DFT results

| Compound | Symmetry | System | Theory | Result |
|---|---|---|---|---|
| monoclinic PdAuSn4Bi4 | C2 | 1 + 1 superlattice | MACE-MPA-0 (machine-learned potential) | shear modulus (Hill average) 9.59 GPa; Young's modulus (Hill average) 25.59 GPa; highest zone-centre vibration of the computed cell 124.2 cm⁻¹; Poisson's ratio (Hill average) 0.334; longitudinal speed of sound in a polycrystal 2.006 km/s; transverse speed of sound in a polycrystal 1.002 km/s |
| hexagonal YAgSn | P63mc | - | AM05 | density of states within about 0.4 eV of the Fermi level 0.206 states/eV per atom |